First-principles data

We ran HSE06+D3(BJ) on AgSbS16F6 (C2/c, No. 15) (P = 0.5 GPa) (remark: without LO-TO splitting) and found that its top zone-centre optical mode is 659 cm⁻¹.